Computed values

At the HSE06 on r²SCAN geometries level, an O atom (bonded to 1 Ga and 2 Zn; 2.95 Å from the defect) at an O vacancy (charge 0; the missing O was bonded to 1 Ga and 3 Zn; nearest metals Ga at 1.6 Å, Zn at 1.6 Å, Zn at 1.9 Å, Zn at 2.5 Å and Zn at 3.3 Å) in amorphous phase of In-Ga-Zn-O with 1:3:6 cation stoichiometry (remark: such values missed their lab check; a learned potential made the glass) shows a quadrupole coupling C_Q of ¹⁷O of 4.09 MHz.

At the r²SCAN level, an O atom (bonded to 3 In; 3.24 Å from the defect) at an O vacancy (charge 0; the missing O was bonded to 4 In; nearest metals In at 1.8 Å, In at 2.2 Å, In at 2.9 Å, In at 3.0 Å and In at 3.1 Å) in In2O3 in the amorphous phase (remark: such values missed their lab check; a learned potential made the glass; it may ionize in a larger cell; includes a lasting rearrangement of the glass) shows a quadrupole coupling C_Q of ¹⁷O of 5.06 MHz and a field-gradient asymmetry η of 0.30.

According to r²SCAN with semicore states, an O atom (bonded to 1 In and 2 Ga at 1.82 to 2.27 Å) in amorphous phase of In-Ga-Zn-O with 1:1:2 cation stoichiometry (defect-free, quenched sample 5) (remark: such values missed their lab check; a learned potential made the glass) has a quadrupole coupling C_Q of ¹⁷O of 4.02 MHz.

According to HSE06 on r²SCAN geometries, an O atom (bonded to 3 Ga; 3.14 Å from the defect) at an O vacancy (charge +2; the missing O was bonded to 1 In and 3 Ga; nearest metals In at 2.0 Å, Ga at 2.2 Å, Ga at 2.4 Å, Ga at 2.8 Å and Ga at 3.3 Å) in amorphous indium-gallium oxide (1:5 In:Ga) (remark: such values missed their lab check; a learned potential made the glass; includes a lasting rearrangement of the glass) has a quadrupole coupling C_Q of ¹⁷O of 6.91 MHz.

According to r²SCAN, an O atom (bonded to 2 In, 1 Ga and 1 Zn; to 1 In, 1 Ga and 1 Zn without the defect; 3.90 Å from the defect) at interstitial H (charge +1; as a hydroxyl; nearest metals Zn at 2.5 Å, In at 2.6 Å, In at 2.7 Å, In at 2.9 Å and In at 3.2 Å) in amorphous phase of In-Ga-Zn-O with 2:1:1 cation stoichiometry (remark: such values missed their lab check; a learned potential made the glass) has a quadrupole coupling C_Q of ¹⁷O of -2.22 MHz and a field-gradient asymmetry η of 0.79.

At the LAK on r²SCAN geometries level, an O atom (bonded to 3 Ga at 1.86 to 2.09 Å) in Ga2O3 in the amorphous phase (defect-free, quenched sample 3) (remark: such values missed their lab check; a learned potential made the glass) shows a quadrupole coupling C_Q of ¹⁷O of 5.99 MHz.

According to r²SCAN, an O atom (bonded to 2 In and 2 Zn; to 2 In and 1 Zn without the defect; 3.91 Å from the defect) at interstitial H (charge +1; as a hydroxyl; nearest metals Zn at 2.4 Å, In at 2.7 Å, In at 2.7 Å, Zn at 2.8 Å and In at 2.9 Å) in amorphous indium-zinc oxide (2:1 In:Zn) (remark: such values missed their lab check; a learned potential made the glass; includes a lasting rearrangement of the glass; the sign means little, as η is near 1) has a quadrupole coupling C_Q of ¹⁷O of 1.52 MHz and a field-gradient asymmetry η of 0.99.

According to r²SCAN, an O atom (bonded to 2 Ga and 1 Zn; 3.00 Å from the defect) at interstitial H (charge +1; as a hydroxyl; nearest metals Ga at 2.4 Å, In at 2.6 Å, Zn at 2.8 Å, Ga at 3.2 Å and Zn at 3.3 Å) in InGaZnO4 (amorphous, low density, 4.75 g/cm³) (remark: such values missed their lab check; a learned potential made the glass; the sign means little, as η is near 1) has a quadrupole coupling C_Q of ¹⁷O of 4.99 MHz and a field-gradient asymmetry η of 0.97.